Calculated properties

* TbAuSb$_{2}$ (terbium gold antimonide) [P4/nmm, no. 129]: r²SCAN ΔE$_{f}$ -0.73 eV/atom
* NiAsO$_{3}$ [P$\bar{1}$, no. 2]: r2SCAN+U ΔE$_{f}$ -1.33 eV/atom
* PtN$_{2}$ (platinum pernitride) [Pa$\bar{3}$, no. 205]: r²SCAN ΔE$_{f}$ 0.35 eV/atom
* BaHgIn [Imm2]: r²SCAN ΔE$_{f}$ -0.62 eV/atom
* Ca-Pd-In compound CaPdIn$_{2}$ [Cmcm, no. 63]: r²SCAN ΔE$_{f}$ -0.72 eV/atom
* La$_{4}$SnTe$_{3}$ (lanthanum tin telluride) [I4/mmm, no. 139]: r²SCAN ΔE$_{f}$ -1.67 eV/atom
* Ho$_{4}$GaS$_{3}$ (holmium gallium sulfide) [Pm$\bar{3}$m, no. 221]: PBEsol ΔE$_{f}$ -1.76 eV/atom
* TaSbO$_{4}$ [Pnna, no. 52]: HSE06 ΔE$_{f}$ -2.27 eV/atom
* Tl$_{2}$AlF$_{5}$·H$_{2}$O [Cmcm, no. 63], treated as non-magnetic: r2SCAN+rVV10 ΔE$_{f}$ -2.46 eV/atom
* Ti$_{6}$O$_{2}$N [P$\bar{3}$1m, no. 162]: r²SCAN ΔE$_{f}$ -1.79 eV/atom
* Ba4FeTaO8 [Cmmm]: r2SCAN+U ΔE$_{f}$ -2.99 eV/atom
* Hf-Ru compound Hf$_{5}$Ru$_{3}$ [P4/mmm, no. 123]: r²SCAN ΔE$_{f}$ -0.62 eV/atom
* epsilon-Ag2V4O11 [C2/m]: HSE06 ΔE$_{f}$ -1.98 eV/atom
* SrO2 [I4/mmm]: r2SCAN+rVV10 ΔE$_{f}$ -2.16 eV/atom; vs experiment: formation enthalpy -633.5 kJ/mol (tetragonal, 298 K)
* VAlB$_{4}$ (vanadium aluminum boride) [P6/mmm, no. 191]: r²SCAN ΔE$_{f}$ -0.38 eV/atom
* Li2MnSnO4 [Pc]: r²SCAN ΔE$_{f}$ -1.93 eV/atom
* ordered GaSe$_{0.75}$S$_{0.25}$ [P2$_{1}$/m, no. 11]: r2SCAN+rVV10 ΔE$_{f}$ -0.69 eV/atom
* CaPdSi (calcium palladium silicide) [P2$_{1}$/c, no. 14]: r²SCAN ΔE$_{f}$ -0.82 eV/atom
* Ca2Ge3O8 [C2/m]: r2SCAN+rVV10 ΔE$_{f}$ -2.43 eV/atom
* CaC$_{4}$O$_{4}$ (calcium squarate) [I4/mcm, no. 140]: r²SCAN ΔE$_{f}$ -1.23 eV/atom
* La-Co-Hg compound La$_{6}$CoHg$_{2}$ [Amm2, no. 38]: r²SCAN ΔE$_{f}$ -0.28 eV/atom
* Fe$_{5}$GaGe$_{2}$ (iron gallium germanide) [I4/mmm, no. 139]: r²SCAN ΔE$_{f}$ 0.01 eV/atom
* Al$_{3}$BN$_{4}$ [P1, no. 1], treated as non-magnetic: HSE06 ΔE$_{f}$ -1.25 eV/atom
* La$_{2}$Pt$_{3}$Si (lanthanum platinum silicide) [Pmm2, no. 25]: r²SCAN ΔE$_{f}$ -1.21 eV/atom
* Mg-Zn-In compound Mg$_{4}$ZnIn$_{3}$ [P4/mmm, no. 123]: r2SCAN+rVV10 ΔE$_{f}$ -0.11 eV/atom
* S (sulfur) [P3$_{2}$21, no. 154]: r2SCAN+rVV10 ΔE$_{f}$ 0.02 eV/atom; vs experiment: S (monoclinic β, P21/c): formation enthalpy 0.3 kJ/mol, or 0.0031 eV/atom (relative to rhombic sulfur)
* ThCu3 [P63/mmc]: r²SCAN ΔE$_{f}$ -0.09 eV/atom
* LaMnSbO6 [Pna21]: r²SCAN ΔE$_{f}$ -2.36 eV/atom
* stannite CuZn$_{2}$InSe$_{4}$: HSE06 ΔE$_{f}$ -0.73 eV/atom
* Al$_{4}$V$_{2}$O$_{9}$ (aluminum vanadium oxide) [P$\bar{3}$c1, no. 165]: r2SCAN+U ΔE$_{f}$ -3.08 eV/atom
* HfSnO$_{3}$ (hafnium tin oxide) [R$\bar{3}$, no. 148]: HSE06+D3 ΔE$_{f}$ -2.58 eV/atom
* Hf-Co-Ga compound Hf$_{4}$CoGa [P4/mcc, no. 124]: r²SCAN ΔE$_{f}$ -0.32 eV/atom